formula & space group & case & theory & remark & result \\
\hline
Ge$_{3}$S$_{3}$Sc$_{2}$Te$_{3}$ & R3m, rhombohedral & - & DFT-LDA & - & average DOS within approximately ±0.4 eV of the Fermi level 0.269 states/eV per atom \\
MnGa2SbO8 & Cmmm & at 5 GPa & r²SCAN & - & average DOS within approximately ±0.4 eV of the Fermi level 0.244 states/eV per atom; spin polarisation near the Fermi level 74.55 %; highest spin moment of any atom 2.375 μ_B \\
S$_{5}$Sn$_{3}$Te$_{3}$Zr & P3m1, trigonal & - & r2SCAN+rVV10 & - & average DOS within approximately ±0.4 eV of the Fermi level 0.221 states/eV per atom \\
B$_{4}$MoNbReV & Amm2, orthorhombic & +0.5% biaxial strain in the (100) plane & r²SCAN & - & average DOS within approximately ±0.4 eV of the Fermi level 0.417 states/eV per atom; E$_{strain}$ 0.968 meV atom⁻¹; mean biaxial stress (tension positive) 3.031 GPa \\
O$_{30}$W$_{6}$Zr$_{7}$ & P3, trigonal & - & r²SCAN & - & average DOS within approximately ±0.4 eV of the Fermi level 0.191 states/eV per atom \\
Co3GaAl2 & I4/mmm & I4/mmm order with 56% unlike pairs & N12 & - & average DOS within approximately ±0.4 eV of the Fermi level 0.542 states/eV per atom; E − E(P4/mmm ordering) 3.056 meV atom⁻¹ \\
La3Ni2S6 & I4/mmm & - & DFT-LDA & - & average DOS within approximately ±0.4 eV of the Fermi level 0.663 states/eV per atom \\
CmPd$_{3}$ & Pm$\bar{3}$m, cubic & -1.5% uniaxial strain along [110] & GGA-PBEsol & - & average DOS within approximately ±0.4 eV of the Fermi level 0.600 states/eV per atom; highest spin moment of any atom 6.588 μ_B; E$_{strain}$ 2.037 meV atom⁻¹; uniaxial stress (+ tensile, − compressive) -2.624 GPa \\
IrMo$_{2}$NiSi$_{2}$ & F$\bar{4}$3m, cubic & - & GGA-PBEsol & - & average DOS within approximately ±0.4 eV of the Fermi level 0.960 states/eV per atom \\
Br$_{3}$FeH$_{4}$N & P6$_{3}$, hexagonal & - & GGA-PBEsol & - & average DOS within approximately ±0.4 eV of the Fermi level 0.365 states/eV per atom; spin polarisation near the Fermi level -99.91 %; highest spin moment of any atom 3.427 μ_B \\
Ag$_{2}$CrFSe$_{2}$ & Pmmn, orthorhombic & no spin & WC & - & average DOS within approximately ±0.4 eV of the Fermi level 0.809 states/eV per atom \\
HfNi & P31m, trigonal & - & r²SCAN & - & average DOS within approximately ±0.4 eV of the Fermi level 0.819 states/eV per atom \\
MnFe8Pd2Ni & Pmm2 & +2.4% uniaxial strain along [001] & HISS & - & average DOS within approximately ±0.4 eV of the Fermi level 0.329 states/eV per atom; spin polarisation near the Fermi level -48.69 %; highest spin moment of any atom 3.804 μ_B \\
Ta2OsIr2NiZn2 & C222 & P-4m2 order & BEEF-vdW & - & average DOS within approximately ±0.4 eV of the Fermi level 0.449 states/eV per atom \\
Ge$_{5}$Pb & P2$_{1}$/m, monoclinic & - & TM & - & average DOS within approximately ±0.4 eV of the Fermi level 0.102 states/eV per atom \\
Bi$_{2}$CoCu$_{4}$Ni$_{5}$ & Cm, monoclinic & - & r²SCAN & doubtful: it relaxed to a cell whose proportions differ from the given one's by over 8% & average DOS within approximately ±0.4 eV of the Fermi level 0.658 states/eV per atom; spin polarisation near the Fermi level -31.61 %; highest spin moment of any atom 2.102 μ_B \\
Co$_{6}$Hf$_{4}$LiMg$_{3}$ & Pm, monoclinic & - & GGA-PBEsol & doubtful: the average over energy may be far from the value at the Fermi level itself, and can even change the other way & average DOS within approximately ±0.4 eV of the Fermi level 0.799 states/eV per atom \\
AsIn$_{3}$S$_{3}$ & P2$_{1}$/m, monoclinic & - & GGA-PBEsol & - & average DOS within approximately ±0.4 eV of the Fermi level 0.181 states/eV per atom; Hill shear modulus 26.84 GPa; modulus of elasticity (Hill average) 69.16 GPa; ν$_{H}$ 0.288; longitudinal wave velocity of the polycrystalline aggregate 4.100 km s⁻¹; polycrystalline transverse sound velocity 2.236 km s⁻¹ \\
Rh4Au2Ni5 & P-1 & - & r²SCAN & - & average DOS within approximately ±0.4 eV of the Fermi level 1.106 states/eV per atom; spin polarisation near the Fermi level -39.64 %; highest spin moment of any atom 0.859 μ_B \\
MnPt$_{9}$Zr$_{2}$ & P4/mmm, tetragonal & - & WC & - & average DOS within approximately ±0.4 eV of the Fermi level 0.542 states/eV per atom; spin polarisation near the Fermi level 20.40 %; highest spin moment of any atom 4.005 μ_B \\
ZnWSe4 & C2/c & - & rev-vdW-DF2 & - & average DOS within approximately ±0.4 eV of the Fermi level 0.274 states/eV per atom \\
TaNb5W4Al2 & I4mm & - & r²SCAN & - & average DOS within approximately ±0.4 eV of the Fermi level 0.557 states/eV per atom \\
Cr6Al2GaB6 & C2/m & - & DFT-LDA & - & average DOS within approximately ±0.4 eV of the Fermi level 0.603 states/eV per atom \\
FeCo2Al3 & I4/mmm & - & r2SCAN+SOC & doubtful: the average over energy may be far from the value at the Fermi level itself, and can even change the other way & average DOS within approximately ±0.4 eV of the Fermi level 0.537 states/eV per atom \\